{"formula": "tetragonal ScW", "sg": "P4/nmm", "xc": "r2SCAN meta-GGA", "unscreened free-carrier plasma energy ħω_p [eV]": 3.59, "minimum unscreened ħω_p over polarizations [eV]": 2.30, "lowest plasmon energy ħω_pl [eV]": 13.08, "plasmonic FOM (−Re ε/Im ε) at 633 nm": 0.01, "solar energy absorption of an opaque layer [%]": 43, "luminous transmittance of a 10 nm thick film [%]": 25}